## a-Si21.3Al18.9O37.7N22.1
r2SCAN+rVV10 results
remark: a learned potential made the glass
harmonic heat capacity (500 K): 0.985 J/(g K)
harmonic heat capacity (600 K): 1.05 J/(g K)

## a-In38Al2O60
r2SCAN+rVV10 results
remark: a learned potential made the glass
harmonic heat capacity (500 K): 0.422 J/(g K)
harmonic heat capacity (600 K): 0.434 J/(g K)

## a-Al24.9Zr10Nb2.2O62.9
r2SCAN+rVV10 results
remark: a learned potential made the glass
harmonic heat capacity (500 K): 0.762 J/(g K)
harmonic heat capacity (600 K): 0.797 J/(g K)

## amorphous C55Si45 at 2.660 g/cm³
r2SCAN+rVV10 results
remark: a learned potential made the glass; the glass is under strong stress
harmonic heat capacity (500 K): 1.04 J/(g K)
harmonic heat capacity (600 K): 1.11 J/(g K)

## amorphous Si93H7 at 2.303 g/cm³
r2SCAN+rVV10 results
remark: a learned potential made the glass
harmonic heat capacity (100 K): 0.300 J/(g K)
harmonic heat capacity (150 K): 0.467 J/(g K)
harmonic heat capacity (200 K): 0.593 J/(g K)
harmonic heat capacity (250 K): 0.681 J/(g K)
harmonic heat capacity (300 K): 0.741 J/(g K)
harmonic heat capacity (400 K): 0.814 J/(g K)

## amorphous Si23Sb5S62Te10
r2SCAN+rVV10 results
remark: a learned potential made the glass
harmonic heat capacity (500 K): 0.517 J/(g K)
harmonic heat capacity (600 K): 0.527 J/(g K)

## amorphous NiCoFeB alloy (atomic ratio Ni:Co:Fe:B = 38:30:20:12)
r2SCAN meta-GGA results
remark: a learned potential made the glass; some cells are partly ordered
harmonic heat capacity (100 K): 0.235 J/(g K)
harmonic heat capacity (150 K): 0.324 J/(g K)
harmonic heat capacity (200 K): 0.374 J/(g K)
harmonic heat capacity (250 K): 0.403 J/(g K)
harmonic heat capacity (300 K): 0.422 J/(g K)
harmonic heat capacity (400 K): 0.443 J/(g K)

## amorphous Hf51Al49 oxynitride with 12% N
r2SCAN+rVV10 results
remark: a learned potential made the glass
harmonic heat capacity (500 K): 0.439 J/(g K)
harmonic heat capacity (600 K): 0.458 J/(g K)